- β-Si3N4(0001) with 6.0 OH and 6.0 NH per nm², carrying the product of Mo(CO)6 → Mo(CO)5* + CO, reaction Mo(CO)5* + H2 → Mo(CO)5(H2) (which leaves the surface), 1.50 nm² cell, gas at 10 Pa: transition-state theory on ωB97M-V//r2SCAN+rVV10 (remark: not checked against measurements; the saddle may be that of another motion; the slab has a lower form) Arrhenius activation energy of the reaction from the adsorbed state at 250 °C 0.60 eV, log10 of the rate constant from the adsorbed state in s⁻¹ at 250 °C 7.0, log10(k_rev/s⁻¹) at 250 °C 7.6, log10 γ (γ = reaction probability per collision) at 250 °C -6.0
- methylated amorphous SiO2 with 2.8 × 10¹⁴ Si-CH3/cm² and 1.4 × 10¹⁴ OH/cm² (SiOCH model), reaction C3H9Si* + H2O → C3H10OSi + H* at a full inhibitor layer of (dimethylamino)trimethylsilane (bound by SiMe3(NMe2) + H* → SiC3H9* + C2H7N; 0.7 per nm²), lateral cell area 1.45 nm², under 10 Pa of gas: transition-state theory on r2SCAN+rVV10 (remark: this method missed its lab check on layers' densities and losses; one patch of a glass that a learned potential made; the slab may have a lower form) Arrhenius activation energy of the reaction from the adsorbed state at 250 °C 1.40 eV, base-10 logarithm of the Arrhenius A factor for reaction from the adsorbed precursor state in s⁻¹ at 250 °C 9.8, log10 of the rate constant from the adsorbed state in s⁻¹ at 250 °C -3.7, log10(k_rev/s⁻¹) at 250 °C -3.1, E_a for desorption of the gaseous product (Arrhenius, 250 °C) 0.79 eV, log10 of the prefactor of desorption of the gaseous product in s⁻¹ at 250 °C 17.6
- W(110) (clean surface), reaction HfCp(NMe2)3 → C11H22HfN3* + H* (by C-H scission; HfCp(NMe2)3 = (cyclopentadienyl)tris(dimethylamido)hafnium) at a full inhibitor layer of diethyl sulfide (bound by Et2S → C2H5S* + C2H5*; 2.7 per nm²), less one molecule per cell,, lateral cell area 1.48 nm², under 10 Pa of gas: transition-state theory on rev-vdW-DF2//r2SCAN+rVV10 (remark: not checked against measurements; an unconfirmed saddle; the inhibitors move aside, over an unknown barrier; with estimated vibrations) Arrhenius activation energy of the reaction from the adsorbed state at 250 °C 0.30 eV, log10 of the rate constant from the adsorbed state in s⁻¹ at 250 °C 10.2, log10(k_rev/s⁻¹) at 250 °C 7.3, log10 γ (γ = reaction probability per collision) at 250 °C -4.1
- a-Al2O3 with an OH site density of 7.2 sites/nm², reaction O-H* + AlMe2(OiPr) → O-AlMe(OiPr)* + CH4 (AlMe2(OiPr) = isopropoxodimethylaluminium) at a full inhibitor layer of acetylacetone (enol) (bound by Hacac + OH* → C5H7O2* + H2O; 3.6 per nm²), lateral cell area 1.11 nm², under 10 Pa of gas: transition-state theory on rev-vdW-DF2//r2SCAN+rVV10 (remark: not checked against measurements; one patch of a glass that a learned potential made; the slab has a lower form; with estimated vibrations) Arrhenius activation energy of the reaction from the adsorbed state at 250 °C 1.61 eV, log10 of the rate constant from the adsorbed state in s⁻¹ at 250 °C -2.5, log10(k_rev/s⁻¹) at 250 °C -4.6, log10 γ (γ = reaction probability per collision) at 250 °C -10.5